First-principles data

Q: What does r2SCAN+rVV10 give for amorphous Se₀.₃₁Si₀.₃Ge₀.₂Te₀.₁₉ (remark: a learned potential made the glass)?
A: The average Born effective charge of Ge is 1.33 e, the average Born effective charge of Se is -1.57 e, the average Born effective charge of Si is 1.49 e and the average Born effective charge of Te is -1.28 e.

Q: What does r2SCAN with HSE06's shift give for amorphous In₀.₄₅Sn₀.₂₄Ga₀.₂₁Ge₀.₁O₁.₆₇ (remark: a learned potential made the glass)?
A: The n at 633 nm is 2.039.

Q: What does r2SCAN+D3 give for amorphous Ge₀.₃₂Te₀.₃₁Si₀.₂S₀.₁₂Sb₀.₀₅ (remark: a learned potential made the glass)?
A: The energy of formation is -0.001 eV per atom.

Task: estimate the r2SCAN+rVV10 result for amorphous Si₀.₆₅La₀.₁₈Ti₀.₁₁Zr₀.₀₆O₁.₉₁ (remark: a learned potential made the glass).
Answer: ρ 3.39 g/cm3